## 4H-SiC, Sn atom occupying a C lattice site, 4H polytype, C(h) site, q = +1, 1 unpaired electron, no phonon-carrier scattering, defect concentration 1×10²⁰ cm⁻³, directionally averaged
r²SCAN + T-matrix and Boltzmann transport results
remark: this method missed its lab check on dopants that give free carriers; the defect's scattering is probably a little low; leaves out scattering by the defect's spin or reorientation; rough, as its electronic state depends on the k-points
phonon thermal conductivity at 300 K with defect-induced force-constant changes but no mass difference: 181 W/(m·K)

## β-Si3N4, In atom occupying a Si lattice site, q = -3, In relaxed into a vacancy–In_i-like complex, phonon–electron scattering omitted, n_def = 1 × 10^20 cm^-3
HSE06 (partly with r²SCAN force constants) + T-matrix and Boltzmann transport results
remark: the same calculation in r2SCAN missed its lab check on dopants that give free carriers; the defect's scattering is probably a little low; this method makes the pure crystal's conductivity far too high
in-plane (⊥ c) lattice thermal conductivity at 300 K: 49.1 W/(m·K)
c-axis lattice thermal conductivity κL at 300 K: 79.4 W/(m·K)

## wurtzite AlN (space group P6_3mc), Ta atom occupying an Al lattice site, +2 charge state, 1 × 10²⁰ defects per cm³, excluding scattering by free carriers, isotropic average
r²SCAN + T-matrix and Boltzmann transport results
remark: this method missed its lab check on dopants that give free carriers
LTC at 300 K with the defect modelled solely by its mass difference ΔM: 122 W/(m·K)

## cubic BN, Zn atom occupying a B lattice site, defect charge +1, spin moment 2 μB, concentration 1·10²⁰ cm⁻³, neglecting scattering by free electrons and holes
r²SCAN + T-matrix and Boltzmann transport results
remark: this method missed its lab check on dopants that give free carriers; the defect's scattering is probably a little low; leaves out scattering by the defect's spin or reorientation; rough, as its spin state depends on the k-points; sensitive to a small gap between the defect's levels
300 K lattice thermal conductivity with phonon MFPs boundary-limited to 20 nm: 54.2 W/(m·K)
300 K lattice thermal conductivity with phonon MFPs boundary-limited to 100 nm: 124 W/(m·K)
300 K lattice thermal conductivity with phonon MFPs boundary-limited to 1000 nm: 202 W/(m·K)

## cubic diamond (C), Si substitutional, electrically neutral
HSE06 (partly with r²SCAN force constants) + T-matrix and Boltzmann transport results
remark: the same calculation in r2SCAN missed its lab check
phonon thermal conductivity at 300 K and a defect density of 1 × 10¹⁷ cm⁻³: 2600 W/(m·K)
phononic thermal conductivity at 300 K with 1 × 10¹⁸ defects per cubic centimeter: 2500 W/(m·K)
phonon contribution to the thermal conductivity at 300 K with 1 × 10¹⁹ defects per cm³: 1950 W/(m·K)
κL at 300 K with 1 × 10²⁰ defects/cm³: 1030 W/(m·K)
lattice thermal conductivity κL (300 K, 1e21 defects/cm³): 435 W/(m·K)

## β-Ga2O3, P atom occupying an O lattice site, threefold-coordinated O site with two tetrahedral Ga neighbors, +1 charge state, P displaced off-site, free-carrier scattering neglected, defect concentration 1×10²⁰ cm⁻³, lattice parameters b < c < a
r²SCAN + T-matrix and Boltzmann transport results
remark: this method missed its lab check on dopants that give free carriers; the defect's scattering is probably a little low
lattice contribution to the thermal conductivity parallel to a at 300 K: 11.8 W/(m·K)
lattice thermal conductivity along the b axis at 300 K: 17.7 W/(m·K)
κph (⊥ ab, T = 300 K): 15.2 W/(m·K)

## ZnInGaO4 (space group R3m), Li atom occupying an In lattice site, ordered cell, defect charge -2, defect density 1e20 cm⁻³, scattering by free carriers not included
PBEsol (partly with r²SCAN force constants) + T-matrix and Boltzmann transport results
remark: the same calculation in r2SCAN missed its lab check on dopants that give free carriers; the defect's scattering is probably a little low; the real, disordered material conducts heat much less well; rough, as an atom is too loosely held to be harmonic
in-plane (⊥ c) lattice thermal conductivity at 300 K: 19.7 W/(m·K)
c-axis lattice thermal conductivity κL at 300 K: 16.0 W/(m·K)

## bixbyite In2O3 (space group Ia-3), Mg atom occupying an In lattice site, In site with C2 symmetry, charge state +1, free-carrier scattering neglected, defect concentration 1 × 10²⁰ cm⁻³
HSE06 (partly with r²SCAN force constants) + T-matrix and Boltzmann transport results
remark: the same calculation in r2SCAN missed its lab check on dopants that give free carriers; the defect's scattering is probably a little low
300 K lattice thermal conductivity with phonon MFPs boundary-limited to 20 nm: 3.37 W/(m·K)
300 K lattice thermal conductivity with phonon MFPs boundary-limited to 100 nm: 5.39 W/(m·K)
300 K lattice thermal conductivity with phonon MFPs boundary-limited to 1000 nm: 8.92 W/(m·K)

## cubic BAs, N interstitial, [defect] = 1×10²⁰ cm⁻³, q = -1, ignoring scattering from mobile carriers
r²SCAN + T-matrix and Boltzmann transport results
remark: this method missed its lab check on dopants that give free carriers; rough, as an atom is too loosely held to be harmonic
300 K lattice thermal conductivity with phonon MFPs boundary-limited to 20 nm: 19.9 W/(m·K)
300 K lattice thermal conductivity with phonon MFPs boundary-limited to 100 nm: 57.7 W/(m·K)
300 K lattice thermal conductivity with phonon MFPs boundary-limited to 1000 nm: 126 W/(m·K)

## diamond cubic Si (space group Fd-3m), Cr substitutional, charge q = 0, 2S = 2, n_def = 1×10²⁰ cm⁻³
r²SCAN + T-matrix and Boltzmann transport results
remark: this method missed its lab check; leaves out scattering by the defect's spin or reorientation
300 K lattice thermal conductivity with phonon MFPs boundary-limited to 20 nm: 13.0 W/(m·K)
300 K lattice thermal conductivity with phonon MFPs boundary-limited to 100 nm: 24.8 W/(m·K)
300 K lattice thermal conductivity with phonon MFPs boundary-limited to 1000 nm: 41.3 W/(m·K)